First-principles data

| crystal | case | theory | remark | surface-normal component of the infrared intensity per cell [km/mol] |
|---|---|---|---|---|
| hydroxylated α-cristobalite SiO2(101) (single silanols, 4.9 OH/nm²) | band of the antisymmetric C-H stretch of CH3 bonded to Si (6 modes per cell) at the reacting site before the step O-SiMe3* + Si2Cl6 → O-Si(SiCl3)Cl2* + SiMe3Cl (earlier: SiMe3(NMe2) binds at O-H and loses NMe2 as HNMe2; SiCl3 = trichlorosilyl), cell covering 1.6 square nanometres | DFT-PBEsol | not checked against measurements | 7.8 |